DFT results

## MnCoS₂ in I4̄2d, #122
r2SCAN results
maximum local moment m_max: 4.06 μB
μ0M: 0.30 T
magnetic energy difference ΔE = E_other − EFM (lowest-energy other order): -249 meV per magnetic atom

## CaCsGeSe₃ in Cm, #8
PBE results
enthalpy of formation: -1.16 eV atom⁻¹

## PdCu₂Br₄ in P4/mcc, #124
HSE06 results
calculated VBM–CBM gap: 1.01 eV

## K2CoO3 in Imm2
r2SCAN+U results
enthalpy of formation: -1.30 eV atom⁻¹

## Cr2BrCl5 in Cm
r2SCAN+rVV10 results
mass density: 3.27 g/cm^3
energy relative to the most stable decomposition products: 2 meV/atom
cohesive energy per atom: 3.45 eV atom⁻¹

## spinel Cr₂ZnSe₄, u: 4.6, double counting: following, kelvin: 600
PBEsol+DMFT at 600 K with U = 4.6 eV results
magnetic-ion contribution to the states at the poorer edge of the DMFT gap (0 if there is no gap or a wide band sets it): 37 %

## ordered CaSe₀.₂₅S₀.₇₅ in Pm3̄m, #221
r2SCAN+rVV10 results
mass density: 2.95 g/cm^3
energy relative to the most stable decomposition products: 13 meV/atom
cohesive energy per atom: 5.03 eV atom⁻¹

## Sc3TiFe2Si4 in Cm
PBE results
enthalpy of formation: -0.74 eV atom⁻¹

## InPdGd in P6̄2m, #189
PBE results
V/N: 22.7 Å³/atom

## Fe₂Co₂Cs₃O₈ in C2, #5, transition: Curie
r2SCAN+U fit to orders, mean field results
TC^MFA (total-energy mapping): 1910 K

## WCoCl₅ in Cmme, #67
r2SCAN+U results
V/N: 28.7 Å³/atom

## PbGdLi in P6₃mc, #186
r2SCAN results
V/N: 24.5 Å³/atom